Relaxed structures from a DFT study of La on Zr's site next to Ti on Hf's site in HfZrO4 (Pc)

They can include metastable forms and reference structures, such as a clean host or a free molecule. Learned potentials proposed many of the starting structures, and made any amorphous part.

A periodic cell (Hf23LaO96TiZr23, charge -3, net moment 2 μB), relaxed in DD-r2SCAN (20.5% exact exchange):
144
Lattice="-5.2573 -10.0683 5.0593 -5.2122 5.0342 -10.1186 5.2723 -5.0342 -10.1186" pbc="T T T"
Zr -0.126 -1.188 -17.709
O -1.332 -4.867 -16.456
O -1.362 0.178 -16.43
O -0.669 -2.18 -15.875
O -3.243 -2.894 -15.806
Hf -2.397 -6.201 -15.172
Hf 0.219 -3.871 -15.15
Hf -2.404 -1.185 -15.155
O -1.257 -4.763 -13.962
O -3.817 -5.258 -13.904
O -3.794 -0.194 -13.91
O -1.179 0.199 -13.914
O -4.585 -7.944 -13.354
O -2.009 -7.284 -13.442
O -4.507 -2.887 -13.339
O 0.714 -2.859 -13.343
O -1.906 -2.119 -13.307
Zr -2.769 -8.927 -12.654
Zr -5.359 -6.219 -12.641
Zr -2.721 -3.88 -12.643
Zr 2.536 -3.809 -12.623
Zr -0.116 -1.166 -12.633
Zr -2.74 1.173 -12.648
La -0.009 -6.379 -12.503
O -4.024 -10.258 -11.379
O -1.412 -9.927 -11.444
O -4.003 -5.209 -11.381
O 3.92 -4.833 -11.381
O -3.973 -0.185 -11.376
O -1.363 0.212 -11.368
O 1.384 -5.042 -11.261
O -1.419 -4.749 -11.275
O -3.332 -7.888 -10.83
O -5.938 -7.214 -10.814
O -3.321 -2.825 -10.812
O 1.917 -2.742 -10.827
O -5.933 -2.175 -10.832
O -0.67 -2.13 -10.79
O -3.299 2.176 -10.829
O -0.748 -7.162 -10.444
Hf -2.401 -11.197 -10.129
Hf -5.044 -8.902 -10.124
Hf -2.414 -6.212 -10.058
Hf 2.816 -6.193 -10.13
Hf -5.039 -3.856 -10.128
Hf 0.192 -3.826 -10.082
Hf -2.42 -1.158 -10.117
Hf -5.039 1.171 -10.12
Ti 0.263 -8.914 -10.028
O -3.837 -10.269 -8.868
O -3.842 -5.203 -8.858
O -6.432 -4.849 -8.881
O 4.047 -4.838 -8.855
O -3.802 -0.176 -8.856
O -6.425 0.183 -8.867
O -1.187 0.196 -8.85
O -1.265 -9.859 -8.829
O 1.429 -5.233 -8.816
O -1.191 -4.805 -8.808
O -1.893 -12.219 -8.329
O -4.538 -7.916 -8.312
O -7.154 -7.196 -8.307
O 3.332 -7.209 -8.323
O -4.528 -2.869 -8.319
O 0.714 -2.868 -8.273
O -7.135 -2.175 -8.303
O -1.902 -2.146 -8.311
O -4.539 2.158 -8.302
O 0.741 -7.94 -8.141
O -2.008 -7.104 -8.107
Zr -0.138 -11.191 -7.624
Zr -2.752 -8.903 -7.59
Zr 2.469 -8.909 -7.582
Zr -5.38 -6.213 -7.619
Zr -0.137 -6.243 -7.597
Zr -2.741 -3.86 -7.604
Zr 2.484 -3.865 -7.575
Zr -8.012 -3.842 -7.595
Zr -5.376 -1.18 -7.582
Zr -0.141 -1.164 -7.584
Zr -2.761 1.199 -7.57
O -3.971 -5.253 -6.359
O -6.624 -4.87 -6.362
O 1.246 -10.268 -6.29
O -4.002 -10.217 -6.32
O -1.36 -9.858 -6.302
O -9.228 -5.232 -6.318
O 1.244 -5.241 -6.299
O -1.364 -4.826 -6.293
O -4.008 -0.186 -6.314
O -1.385 0.188 -6.31
O -3.303 -2.84 -5.853
O -0.707 -12.241 -5.771
O -5.924 -7.209 -5.778
O -8.576 -2.861 -5.783
O -5.94 -2.203 -5.777
O -0.675 -2.176 -5.773
O -3.327 2.212 -5.788
O -3.304 -7.921 -5.698
O -0.65 -7.198 -5.703
O 1.928 -2.872 -5.749
Hf 0.185 -13.924 -5.072
Hf -7.665 -6.203 -5.068
Hf -2.409 -6.227 -5.078
Hf -5.029 -3.918 -5.135
Hf 0.182 -3.879 -5.06
Hf -2.42 -1.181 -5.053
Hf -2.419 -11.205 -5.046
Hf -5.056 -8.881 -5.035
Hf 0.207 -8.904 -5.043
O -3.824 -10.258 -3.792
O -1.194 -9.868 -3.782
O -3.826 -5.363 -3.844
O -9.076 -5.248 -3.811
O -6.433 -4.865 -3.85
O -1.193 -4.864 -3.791
O -3.694 -0.066 -3.843
O -1.147 0.178 -3.794
O -4.39 -3.059 -3.464
O -7.162 -7.207 -3.269
O -1.887 -2.174 -3.278
O -1.946 -12.216 -3.23
O -4.57 -7.943 -3.182
O -1.914 -7.203 -3.223
O 0.706 -2.886 -3.242
Zr -2.779 -8.879 -2.513
Zr -5.377 -6.172 -2.508
Zr -0.143 -6.225 -2.518
Zr -2.781 -3.912 -2.54
Zr -0.143 -1.185 -2.53
O -1.403 -9.888 -1.261
O -3.91 -5.293 -1.291
O -4.019 -10.269 -1.25
O -1.347 -4.827 -1.243
O -3.367 -2.701 -0.914
O -3.307 -7.925 -0.662
O -5.948 -7.217 -0.699
O -0.699 -2.165 -0.693
Hf -2.455 -11.235 -0.005
Hf -5.067 -8.888 0.011
Hf -2.46 -6.179 -0.003
O -3.822 -10.267 1.264
O -3.823 -5.309 1.323
O -4.576 -7.92 1.827

A periodic cell (Hf23LaO96TiZr23, charge -1), relaxed in r2SCAN:
144
Lattice="-5.2808 -10.1022 5.078 -5.2348 5.0511 -10.1561 5.2962 -5.0511 -10.1561" pbc="T T T"
Zr -0.113 -1.189 -17.774
O -1.344 -4.951 -16.51
O -1.363 0.174 -16.488
O -0.687 -2.213 -15.963
O -3.278 -2.884 -15.914
Hf -2.431 -6.241 -15.22
Hf 0.223 -3.875 -15.218
Hf -2.412 -1.18 -15.212
O -3.828 -5.281 -13.963
O -1.259 -4.768 -14.03
O -3.797 -0.19 -13.957
O -1.163 0.192 -13.966
O -2.03 -7.282 -13.473
O -4.599 -7.975 -13.409
O -4.517 -2.901 -13.41
O 0.718 -2.869 -13.407
O -1.913 -2.137 -13.377
Zr -2.775 -8.943 -12.713
La -0.001 -6.348 -12.652
Zr -5.387 -6.249 -12.688
Zr -2.73 -3.893 -12.696
Zr 2.55 -3.817 -12.67
Zr -0.118 -1.176 -12.68
Zr -2.75 1.189 -12.687
O -4.016 -10.298 -11.419
O -1.354 -9.891 -11.449
O -4.015 -5.243 -11.407
O 3.928 -4.851 -11.416
O -4.012 -0.185 -11.41
O -1.386 0.196 -11.407
O 1.383 -5.097 -11.307
O -1.416 -4.812 -11.325
O -3.337 -7.907 -10.873
O -5.966 -7.25 -10.863
O -3.333 -2.843 -10.867
O 1.922 -2.766 -10.875
O -5.953 -2.196 -10.866
O -3.329 2.195 -10.867
O -0.684 -2.162 -10.836
O -0.754 -7.275 -10.569
Hf -2.416 -11.261 -10.182
Hf -5.056 -8.924 -10.154
Hf 2.835 -6.207 -10.165
Hf -5.055 -3.88 -10.164
Hf -2.437 -1.176 -10.155
Hf -5.062 1.178 -10.162
Hf 0.226 -8.949 -10.111
Hf -2.448 -6.218 -10.104
Hf 0.197 -3.849 -10.12
O -3.811 -10.291 -8.898
O -1.185 -9.901 -8.888
O -3.831 -5.234 -8.857
O -6.443 -4.863 -8.907
O 4.07 -4.873 -8.895
O -3.816 -0.185 -8.886
O -6.43 0.18 -8.891
O -1.194 0.197 -8.885
O 1.445 -5.256 -8.844
O -1.183 -4.845 -8.844
O -1.912 -12.243 -8.361
O 3.341 -7.241 -8.359
O -4.547 -2.878 -8.365
O 0.732 -7.963 -8.291
O -4.563 -7.929 -8.341
O -7.191 -7.214 -8.334
O 0.712 -2.884 -8.308
O -7.171 -2.17 -8.326
O -1.924 -2.158 -8.328
O -4.557 2.169 -8.345
O -1.978 -7.165 -8.202
Zr -0.129 -11.281 -7.611
Zr -2.785 -8.916 -7.607
Zr 2.525 -8.93 -7.582
Zr -5.406 -6.21 -7.599
Zr -0.137 -6.242 -7.611
Zr -8.029 -3.875 -7.621
Zr -2.775 -3.859 -7.59
Zr 2.499 -3.873 -7.599
Zr -5.373 -1.193 -7.623
Zr -0.14 -1.171 -7.615
Zr -2.769 1.205 -7.616
O -6.68 -4.888 -6.38
O -4.034 -10.255 -6.337
O 1.241 -10.294 -6.328
O -1.388 -9.901 -6.335
O 1.241 -5.253 -6.314
O -9.292 -5.249 -6.344
O -4.069 -5.182 -6.293
O -1.391 -4.858 -6.314
O -4.03 -0.191 -6.339
O -1.392 0.201 -6.336
O -0.715 -12.295 -5.805
O -3.346 -7.913 -5.764
O -5.971 -7.254 -5.794
O -0.669 -7.241 -5.756
O -8.626 -2.859 -5.815
O 1.931 -2.872 -5.772
O -3.358 -2.847 -5.821
O -0.699 -2.192 -5.789
O -3.341 2.221 -5.815
O -5.932 -2.318 -5.742
Hf 0.185 -13.984 -5.089
Hf -2.442 -11.249 -5.07
Hf -5.091 -8.925 -5.065
Hf 0.194 -8.936 -5.067
Hf -7.69 -6.205 -5.097
Hf -2.432 -6.246 -5.086
Hf 0.191 -3.883 -5.078
Ti -5.045 -3.845 -5.12
Hf -2.43 -1.172 -5.089
O -6.413 -4.863 -3.903
O -3.705 -0.053 -3.872
O -3.839 -10.302 -3.811
O -1.195 -9.915 -3.805
O -3.78 -5.418 -3.785
O -9.101 -5.254 -3.828
O -1.183 -4.877 -3.803
O -1.146 0.181 -3.809
O -4.498 -3.153 -3.498
O -1.951 -12.269 -3.258
O -1.899 -7.253 -3.258
O -7.196 -7.199 -3.264
O 0.687 -2.89 -3.26
O -1.973 -2.171 -3.269
O -4.587 -7.978 -3.222
Zr -5.393 -6.209 -2.583
Zr -2.766 -3.95 -2.587
Zr -2.785 -8.923 -2.535
Zr -0.131 -6.259 -2.532
Zr -0.149 -1.186 -2.542
O -4.042 -10.299 -1.253
O -1.409 -9.921 -1.262
O -4.015 -5.241 -1.252
O -1.401 -4.872 -1.249
O -3.45 -2.775 -0.849
O -3.335 -7.921 -0.698
O -5.976 -7.224 -0.71
O -0.748 -2.201 -0.718
Hf -2.459 -11.275 0.002
Hf -5.09 -8.915 -0.007
Hf -2.446 -6.235 0.007
O -3.832 -10.289 1.265
O -3.822 -5.239 1.279
O -4.584 -7.92 1.805

A periodic cell (Hf23LaO96TiZr23, charge -2, net moment 1 μB), relaxed in r2SCAN:
144
Lattice="-5.2808 -10.1022 5.078 -5.2348 5.0511 -10.1561 5.2962 -5.0511 -10.1561" pbc="T T T"
Zr -0.092 -1.148 -17.76
O -1.396 0.16 -16.56
O -1.362 -4.857 -16.487
O -0.67 -2.187 -15.934
Hf -2.399 -1.135 -15.257
Hf -2.4 -6.228 -15.233
Hf 0.223 -3.865 -15.234
O -3.679 -5.115 -14.011
O -1.117 -4.858 -13.96
O -3.811 -0.19 -13.978
O -1.186 0.228 -13.993
O -4.416 -8.15 -13.593
O -1.903 -7.218 -13.423
O -4.545 -2.868 -13.396
O 0.726 -2.864 -13.423
O -1.895 -2.127 -13.427
Zr -2.761 -8.974 -12.703
Zr -0.117 -6.236 -12.695
Zr 2.504 -3.855 -12.7
Zr -2.714 -3.813 -12.67
Zr -0.117 -1.132 -12.729
Zr -2.748 1.175 -12.694
La -5.27 -6.381 -12.576
O 3.886 -4.884 -11.456
O -3.977 -10.297 -11.397
O -1.354 -9.913 -11.398
O 1.267 -5.247 -11.419
O -1.334 -4.848 -11.416
O -4.01 -0.153 -11.419
O -1.354 0.209 -11.421
O -3.88 -5.075 -11.296
O -3.385 -7.8 -11.003
O -0.693 -7.24 -10.86
O 1.929 -2.864 -10.885
O -3.339 -2.757 -10.863
O -0.693 -2.181 -10.881
O -5.948 -2.161 -10.842
O -3.306 2.159 -10.807
O -6.004 -7.313 -10.467
Hf -2.441 -11.258 -10.158
Hf 0.201 -8.929 -10.159
Hf -2.432 -6.21 -10.162
Hf 2.844 -6.226 -10.168
Hf 0.2 -3.867 -10.17
Hf -2.414 -1.141 -10.151
Ti -5.014 -8.905 -10.063
Hf -5.064 -3.839 -10.112
Hf -5.065 1.187 -10.136
O -3.811 -10.282 -8.884
O -1.181 -9.913 -8.895
O 1.434 -5.267 -8.905
O -1.193 -4.856 -8.888
O 4.088 -4.889 -8.943
O -3.822 -0.197 -8.887
O -6.454 0.192 -8.884
O -1.179 0.201 -8.885
O -3.817 -5.249 -8.841
O -6.442 -4.842 -8.838
O 3.348 -7.228 -8.356
O -1.921 -12.263 -8.335
O 0.703 -7.938 -8.339
O -1.918 -7.226 -8.349
O -4.552 -2.88 -8.303
O 0.648 -2.917 -8.33
O -7.178 -2.16 -8.341
O -1.939 -2.155 -8.33
O -4.579 2.13 -8.283
O -4.525 -7.952 -8.249
O -7.271 -7.136 -8.149
Zr -0.129 -11.285 -7.614
Zr -2.765 -8.923 -7.606
Zr 2.492 -8.901 -7.605
Zr -5.39 -6.255 -7.61
Zr -0.148 -6.24 -7.618
Zr -8.015 -3.872 -7.623
Zr -2.764 -3.871 -7.6
Zr 2.473 -3.904 -7.634
Zr -5.404 -1.167 -7.611
Zr -0.132 -1.188 -7.614
Zr -2.775 1.189 -7.612
O -1.371 -9.932 -6.354
O -9.26 -5.271 -6.367
O -4.013 -10.299 -6.331
O 1.238 -10.291 -6.333
O -4.018 -5.252 -6.312
O 1.212 -5.239 -6.34
O -1.398 -4.87 -6.328
O -6.639 -4.841 -6.308
O -4.023 -0.195 -6.33
O -1.398 0.185 -6.342
O -8.585 -2.849 -5.851
O -0.7 -12.315 -5.794
O 1.922 -7.879 -5.811
O -0.706 -7.242 -5.778
O -3.331 -2.871 -5.769
O 1.912 -2.855 -5.794
O -5.948 -2.18 -5.781
O -0.713 -2.19 -5.778
O -3.32 2.178 -5.769
O -3.305 -7.935 -5.742
O -5.923 -7.231 -5.73
Hf 0.209 -14.03 -5.149
Hf -2.437 -11.275 -5.077
Hf -5.055 -8.936 -5.065
Hf 0.192 -8.931 -5.054
Hf -7.684 -6.249 -5.093
Hf -2.442 -6.235 -5.055
Hf -5.08 -3.885 -5.075
Hf 0.186 -3.877 -5.084
Hf -2.448 -1.167 -5.083
O -1.285 -9.825 -3.853
O -3.856 -10.326 -3.805
O -9.088 -5.393 -3.829
O -3.833 -5.243 -3.801
O -6.459 -4.873 -3.798
O -1.201 -4.851 -3.808
O -3.818 -0.185 -3.81
O -1.199 0.191 -3.832
O -2.042 -12.355 -3.338
O -4.567 -2.89 -3.253
O 0.695 -2.886 -3.269
O -1.941 -2.166 -3.26
O -4.551 -7.951 -3.241
O -7.183 -7.231 -3.24
O -1.947 -7.184 -3.209
Zr -0.155 -1.184 -2.564
Zr -2.759 -8.949 -2.53
Zr -5.407 -6.252 -2.529
Zr -0.147 -6.223 -2.527
Zr -2.783 -3.871 -2.536
O -4.053 -10.284 -1.261
O -4.035 -5.238 -1.255
O -1.408 -4.846 -1.25
O -1.457 -9.876 -1.145
O -3.361 -7.892 -0.694
O -5.988 -7.239 -0.708
O -3.352 -2.865 -0.71
O -0.707 -2.19 -0.723
Hf -5.089 -8.922 -0.011
Hf -2.462 -6.218 0.001
Hf -2.466 -11.296 0.073
O -3.868 -10.281 1.265
O -3.846 -5.236 1.269
O -4.586 -7.94 1.815

A periodic cell (Hf23LaO96TiZr23, charge -3, net moment 2 μB), relaxed in r2SCAN:
144
Lattice="-5.2808 -10.1022 5.078 -5.2348 5.0511 -10.1561 5.2962 -5.0511 -10.1561" pbc="T T T"
Zr -0.125 -1.192 -17.777
O -1.337 -4.882 -16.515
O -1.37 0.18 -16.486
O -3.269 -2.889 -15.88
O -0.672 -2.19 -15.931
Hf -2.406 -6.219 -15.235
Hf 0.22 -3.885 -15.21
Hf -2.412 -1.189 -15.212
O -3.826 -5.277 -13.955
O -1.258 -4.775 -14.013
O -3.805 -0.196 -13.96
O -1.178 0.202 -13.963
O -2.015 -7.306 -13.498
O -4.605 -7.969 -13.407
O -4.525 -2.899 -13.391
O 0.714 -2.872 -13.393
O -1.917 -2.127 -13.359
Zr -2.776 -8.954 -12.703
Zr -5.38 -6.24 -12.69
Zr -2.73 -3.897 -12.689
Zr 2.55 -3.819 -12.673
Zr -0.115 -1.17 -12.683
Zr -2.75 1.177 -12.696
La -0.008 -6.398 -12.554
O -1.414 -9.956 -11.481
O -4.042 -10.293 -11.418
O -4.022 -5.227 -11.42
O 3.935 -4.848 -11.42
O -3.995 -0.187 -11.413
O -1.372 0.211 -11.405
O 1.386 -5.061 -11.299
O -1.423 -4.781 -11.309
O -3.354 -7.911 -10.871
O -5.966 -7.242 -10.853
O 1.927 -2.749 -10.865
O -5.959 -2.186 -10.87
O -3.314 2.186 -10.866
O -3.332 -2.834 -10.848
O -0.675 -2.146 -10.832
O -0.76 -7.247 -10.499
Hf -2.411 -11.233 -10.173
Hf -5.065 -8.932 -10.164
Hf 2.832 -6.211 -10.168
Hf -5.058 -3.871 -10.168
Hf -2.429 -1.163 -10.155
Hf -5.061 1.176 -10.161
Hf -2.415 -6.245 -10.094
Hf 0.198 -3.838 -10.118
Ti 0.285 -8.939 -10.043
O -3.847 -10.305 -8.901
O -1.258 -9.869 -8.876
O -3.851 -5.227 -8.893
O -6.454 -4.863 -8.913
O 4.071 -4.848 -8.888
O -3.814 -0.181 -8.887
O -6.449 0.184 -8.902
O -1.187 0.197 -8.882
O 1.443 -5.256 -8.845
O -1.183 -4.829 -8.838
O -1.908 -12.251 -8.364
O 3.348 -7.225 -8.356
O -4.559 -7.943 -8.344
O -7.189 -7.219 -8.338
O -4.551 -2.884 -8.35
O 0.715 -2.879 -8.303
O -7.171 -2.178 -8.336
O -1.911 -2.156 -8.344
O -4.562 2.163 -8.335
O 0.735 -7.97 -8.211
O -2.013 -7.128 -8.144
Zr -0.141 -11.227 -7.656
Zr -2.764 -8.932 -7.619
Zr 2.48 -8.937 -7.621
Zr -0.132 -6.263 -7.617
Zr -5.403 -6.233 -7.65
Zr -8.048 -3.853 -7.625
Zr -2.752 -3.876 -7.635
Zr 2.498 -3.877 -7.604
Zr -5.398 -1.183 -7.614
Zr -0.14 -1.167 -7.612
Zr -2.772 1.204 -7.6
O -3.991 -5.273 -6.375
O -6.658 -4.886 -6.382
O -4.023 -10.252 -6.339
O 1.252 -10.302 -6.31
O -1.368 -9.889 -6.324
O -9.274 -5.251 -6.337
O 1.247 -5.255 -6.315
O -1.373 -4.84 -6.311
O -4.028 -0.188 -6.334
O -1.395 0.189 -6.33
O -3.317 -2.848 -5.873
O -0.711 -12.285 -5.791
O -5.952 -7.238 -5.798
O -8.614 -2.866 -5.803
O 1.935 -2.876 -5.767
O -5.967 -2.214 -5.8
O -0.678 -2.184 -5.789
O -3.342 2.223 -5.809
O -3.32 -7.942 -5.717
O -0.657 -7.227 -5.723
Hf -5.052 -3.928 -5.158
Hf 0.188 -13.969 -5.093
Hf -2.427 -11.242 -5.067
Hf -5.076 -8.91 -5.055
Hf 0.212 -8.936 -5.063
Hf -7.698 -6.223 -5.089
Hf -2.419 -6.246 -5.095
Hf 0.185 -3.889 -5.079
Hf -2.431 -1.184 -5.075
O -6.454 -4.881 -3.864
O -3.709 -0.067 -3.857
O -3.836 -10.295 -3.804
O -1.193 -9.899 -3.796
O -3.834 -5.384 -3.846
O -9.11 -5.267 -3.823
O -1.194 -4.877 -3.803
O -1.15 0.182 -3.808
O -4.417 -3.07 -3.478
O -7.196 -7.228 -3.281
O 0.704 -2.897 -3.253
O -1.905 -2.176 -3.286
O -1.957 -12.255 -3.243
O -4.594 -7.969 -3.196
O -1.923 -7.226 -3.235
Zr -2.795 -3.922 -2.55
Zr -2.791 -8.908 -2.524
Zr -5.399 -6.192 -2.518
Zr -0.142 -6.247 -2.529
Zr -0.144 -1.187 -2.542
O -1.412 -9.92 -1.262
O -3.944 -5.291 -1.273
O -4.039 -10.302 -1.249
O -1.359 -4.843 -1.246
O -3.396 -2.711 -0.905
O -3.326 -7.941 -0.668
O -5.977 -7.244 -0.7
O -0.708 -2.179 -0.698
Hf -2.465 -11.272 -0.007
Hf -5.087 -8.916 0.011
Hf -2.468 -6.197 -0.004
O -3.835 -10.305 1.27
O -3.852 -5.339 1.328
O -4.602 -7.953 1.834
